Calculations on a (0 0 1) slab of TiMnO4 (titanium manganese oxide) [P2/c] (7.3 Å film) with PBEsol+U (remark: not the ground state) yield a largest atomic spin magnetic moment of 3.020 Bohr magnetons.
Calculations on Hf replacing Ta (HfTa) in TaNbMoP3 (tantalum niobium molybdenum phosphide) [P3m1] (1 in 4) with r²SCAN yield a ΔE_sub of -0.5 eV.
Calculations on the neutral Ge vacancy (VGe) in Rh2ZnGe (rhodium zinc germanide) [Fm-3m] (32-atom cell, from the pure elements) with LDA (remark: doubtful: it includes the strain energy of another functional's geometry) yield a ΔEf of 1.5 eV.
Calculations on the Ni-Ag-In compound NiAg3In6 [P3m1] with r²SCAN yield a N(E) within ~0.4 eV of EF of 0.345 states/eV per atom.
With vdW-DF-cx, we obtain for Mn replacing Ge (MnGe) in ZrGeO4 [I41/a] (1 in 4) a cell spin magnetic moment of 3 Bohr magnetons and a largest atomic spin magnetic moment of 2.525 Bohr magnetons.
Calculations on SrBi2HfS6 (strontium bismuth hafnium sulfide) [R3] with MACE-MPA-0 (machine-learned potential) yield a bulk modulus K of 52 GPa.
With r²SCAN, we obtain for neutral H in an interstitial position (H(i)) in Ti-V-Cr compound TiV2Cr [P4/mmm] (32-atom cell, from the pure elements) a ΔEf of -0.7 eV.
Calculations on a (10-10) slab of Sc-Ni-Au compound Sc3NiAu2 [P-3m1] (8.0 Å film) with r²SCAN yield a mean distance to the closest neighbouring atom of 2.661 Å, a slab thickness between the outermost nuclei of 6.729 Å and a closest atom–atom distance of 2.483 Å.
Calculations on GeTe [P3m1] with rVV10 yield a N(E) within ~0.2 eV of EF of 0.112 states/eV per atom.
With r²SCAN, we obtain for the Fe-Co-Pd-Pt compound Fe5CoPdPt3 [Pmm2] an average nearest-neighbor distance around Pd (CN = 12) of 2.695 Å.
With HSE06, we obtain for Ti2VSi2Ge [Cmmm] a computed band-gap energy of 0.0 eV.
Calculations on N replacing O (NO) in pyrite-type IrO2 (1 in 16) with TM (remark: doubtful: it includes the strain energy of another functional's geometry) yield a ΔE_sub of 1.9 eV.
Calculations on Ba2LaRuO6 (barium lanthanum ruthenium oxide) [P-1] with PBEsol+DMFT (remark: not the ground state) yield a max. long-lived d moment (PM state) of 2.399 Bohr magnetons and a largest unscreened (instantaneous) d-shell local moment of 2.712 Bohr magnetons.
Calculations on Na replacing Hf (NaHf) in Hf-Mo-Cr compound HfMoCr4 [F-43m] (1 in 4) with r²SCAN yield a N(E) within ~0.4 eV of EF of 0.738 states/eV per atom.
Calculations on a (001) film of Ba2CuP2O8 (about 13 Å thick) with PBEsol (remark: not the ground state) yield a cell parameter a of 5.133 Å, a b-axis lattice constant of 12.10 Å, a mean distance to the closest neighbouring atom of 1.736 Å and a thickness t measured between outermost atomic centres of 11.04 Å.
With r²SCAN+SOC, we obtain for the Zr-Au-Ag compound Zr2AuAg [P4/mmm] (remark: doubtful: it includes the strain energy of another functional's geometry) a formation energy from the elements of -0.3 eV per atom.